Simulation summary

DFT-LDA predicts that fluorite-type NiSi$_{2}$ has an elastic stiffness coefficient c$_{44}$ of 79.01 GPa.